First-principles data

MACE-MPA-0 (machine-learned potential) gives MgNb2O6 (Cmmm) an energy relative to the P-421m order of 32.51 meV/atom.
LDA predicts that D022 TiAl3 has a density of states within about 0.2 eV of the Fermi level of 0.423 states/eV per atom and a mean Fermi velocity of 4.663 10⁵ m/s.
rigid-ion Morse (force field) predicts that Mg2ZnO3 (C2/m) (+0.75% biaxial strain in the (001) plane) has an energy relative to the unstrained cell of 1.142 meV/atom and a mean in-plane stress, positive in tension of 2.585 GPa.
PBE+U predicts that MgCo3Ti4O12 (Im-3, no. 204) has a volume of 10.4 Å³/atom.
PBEsol predicts that SrSe2 (I4/mmm, no. 139) has a mean electron effective mass of 0.37 m_e.
MACE-MPA-0 (machine-learned potential) predicts that LaPtSi (I41md, no. 109) has a formation energy of -1.16 eV/atom.
SevenNet-0 (machine-learned potential) predicts that CdZnSc4O8 (F-43m, no. 216) (remark: without LO-TO splitting) has a highest zone-center phonon frequency of 628 cm-1.
GFN1-xTB (tight binding) predicts that ScGa3N4 (Pm-3m, no. 221) has a volume of 9.7 Å³/atom.
PBE+D3(BJ) predicts that WTaS2Se2 (P-6m2) has a formation energy of -0.84 eV/atom.
PBE predicts that Fe2CoPd2Ni (Amm2) (+3% uniaxial strain along [010], other dimensions held) has a density of states within about 0.2 eV of the Fermi level of 0.865 states/eV per atom, a spin polarisation near the Fermi level of -66.61 %, a largest spin moment on one atom of 2.996 μB, an energy relative to the unstrained cell of 7.893 meV/atom and a uniaxial stress, positive in tension of 6.497 GPa.
PBE+D3(BJ) predicts that PbSiCl6 (C2, no. 5) (+1.2% axial strain in the [100] direction) has a hole mass (harmonic mean over directions) of 2.232 m_e, an energy relative to the unstrained cell of 0.120 meV/atom and a uniaxial stress, positive in tension of 0.180 GPa.
PBEsol predicts that Ti2TaCo6Al3 (Pmm2) (+1.5% biaxial strain in the (001) plane) has a lattice constant a of 3.403 Å, a lattice constant b of 3.959 Å, a lattice constant c of 11.17 Å, a density of 7.850 g/cm³, a mean distance to the nearest neighbour of 2.466 Å and a shortest distance from Ta to its first shell of neighbours of 2.518 Å.